Ruddlesden-Popper barium orthostannate (space group I4/mmm, #139)
functional: DFT-r2SCAN
hydrogenic donor binding energy: 26.26 meV
donor Bohr radius: 15.9 Å
static relative permittivity ε_r screening a point charge: 17.1

(110)-oriented Heusler TmPd2In surface
functional: DFT-r2SCAN
specific surface energy: 1.17 J m⁻²

LaPd2 (space group P6/mmm), (10-11) surface
functional: DFT-PBE
workfunction: 3.46 eV

GeF3(CN) structure
functional: VASP (PBE-MBD)
molar volume (V_M): 55.0 cm³/mol
density: 2.83 g/cm³

intermetallic Cs2Pd2Pt (space group R-3m, #166)
functional: DFT-r2SCAN
formation energy: -0.13 eV per atom

Al2O3: α-Al2O3 with 1 C, 2 O and 2 H added, and 1 Al removed, in charge state −1, structure 1027c6
functional: our DFT code (PBEsol)
energy relative to the starting structure: -2.84 eV

Ac3Ni4Si4 (actinium nickel silicide) (space group I4/mmm, #139)
functional: r2SCAN+rVV10
total magnetic moment per atom: 0.00 μ_B/atom

GaAs, doped with 10^17.65 cm⁻³ Zn, grown at 800 °C with anion share 1
functional: our DFT code (r2SCAN)
log10 of the hole concentration in cm⁻³: 17.58
E_A − E_V: 0.0222 eV
log10 of the solid solubility limit in atoms/cm³: 20.22
chemical-potential supersaturation: -1.05 eV

(0001)-oriented SiB3CP3 surface (space group P3m1, #156)
functional: DFT-r2SCAN
remark: may be polar
specific surface energy: 2.90 J m⁻²

HS–Si(O)–O–Si–CH3 surface dimer at +1% strain
functional: DFT-PBE
combined strain and steric hindrance energy: 0.74 eV per dimer

thortveitite-type magnesium pyrophosphate
functional: DFT-r2SCAN
density: 3.17 g/cm³
signed distance to the hull of all other phases (positive above): -20 meV atom⁻¹
atomization energy per atom: 5.49 eV per atom
measured: Mg2P2O7 (monoclinic, P21/c): density 3.058 g/cm³

intermetallic Gd3Ni2 (space group C2/m, #12)
functional: DFT-r2SCAN
formation energy: -0.26 eV per atom

Tl3SbO3 (space group P21/c, #14)
functional: r2SCAN+rVV10
average volume per atom: 23.0 A^3/atom

lithium cesium sulfate (space group Pnma, #62)
functional: DFT-r2SCAN
density: 3.47 g/cm³
signed distance to the hull of all other phases (positive above): -16 meV atom⁻¹
atomization energy per atom: 4.43 eV per atom

Pt3Sn/Ir(111) system at a strain of +1.2% and a temperature of 150 °C
functional: VASP (RPBE)
ε_d: -2.45 eV
E_exch with layer 2 (minimum): 0.71 eV
CO adsorption energy E_ads: -0.867 eV
stretching frequency ν(M–CO) at the on-top site: 473 cm-1
atop CO C-O stretch: 2071 cm-1

BaSr2PdO5 (barium strontium palladium oxide) (space group Immm, #71)
functional: DFT-r2SCAN
elongation of the equilibrium crystal shape: 1.08
particle flatness (Wulff model): 1.28
relative area of the most exposed facet family in the Wulff construction: 42 %
average surface energy of the equilibrium crystal shape: 0.97 J m⁻²
formation energy of a 5 nm nanoparticle: -2.129 eV per atom
equilibrium crystal shape (ECS) sphericity Ψ: 0.92

Zn3AsICl2 (space group Pm, #6)
functional: the study of doping limits (r2SCAN+rVV10, against HSE06's band edges)
n-type doping limit below the conduction band minimum: 0.48 eV
p-type pinning energy relative to the VBM: -0.02 eV
doping limit (lesser of n-type and p-type): -0.02 eV

RaUO4 (radium uranium oxide) (space group P-1, #2), (01-1) surface
functional: r2SCAN+rVV10
specific surface energy: 0.35 J m⁻²

HgSeSO7 (space group P21/c)
functional: HSE06+D3
formation energy: -0.79 eV per atom

Ti2Sb (titanium antimonide) (space group I4/mmm, #139)
functional: r2SCAN+rVV10
average volume per atom: 18.8 A^3/atom

HfO2: monoclinic HfO2 with 1 Ti added, and 1 Hf and 1 O removed, structure ac15f7
functional: DFT-r2SCAN
energy relative to the starting structure: -0.28 eV

CuSe3Br (space group Pmna, #53)
functional: HSE06+D3
formation energy: -0.19 eV per atom

intermetallic BaCaPt (space group I4/mmm, #139)
functional: DFT-PBE
density: 6.53 g/cm³
signed distance to the hull of all other phases (positive above): 54 meV atom⁻¹
atomization energy per atom: 3.75 eV per atom
density of states at the Fermi energy: 0.44 per eV per atom

aluminum-doped germanium with a dopant concentration of 10^19.75 cm⁻³, grown at 900 °C under a hydrogen partial pressure of 10^−1.5 bar and subsequently annealed at 725 °C
functional: our DFT code (r2SCAN)
remark: in holes, at the solubility limit
log10 of the doping limit in cm⁻³: 20.84

La2B2CN (space group P21/m, #11)
functional: a learned potential, which relaxed it where DFT didn't
V (MLIP-relaxed): 15.54 A^3/atom
MLIP formation energy of the MLIP-relaxed structure: -0.755 eV per atom
MLIP E_hull (MLIP-relaxed structure): 86 meV atom⁻¹

LaCu (space group Pnma)
functional: DFT-r2SCAN
average volume per atom: 24.6 A^3/atom

EuIrP (space group P213)
functional: DFT-r2SCAN
density: 10.20 g/cm³
atomization energy per atom: 5.45 eV per atom
density of states at the Fermi energy: 0.80 per eV per atom

Ba2Ag6S5 (barium silver sulfide) (space group P-1, #2)
functional: DFT-r2SCAN
total magnetic moment per atom: 0.00 μ_B/atom

Si(O)(O)–S–Si dimer capped with F (left) and OH (right) at a strain of +1.5%
functional: Quantum ESPRESSO (PBE, equivalent core)
Si(2p) core-electron binding energy shift at the right atom: 1.37 eV

Sc2BBr2 (space group R-3m, #166)
functional: rev-vdW-DF2
sliding energy barrier: 0.94 meV Å⁻²
interlayer sliding barrier (at the harder gap if there are two): 0.94 meV Å⁻²

LiMg6Zn2ScO10 (space group C2/m, #12)
functional: DFT-r2SCAN
formation energy: -2.73 eV per atom

SrNi2Ge2 (space group I4/mmm)
functional: DFT-r2SCAN
average volume per atom: 17.8 A^3/atom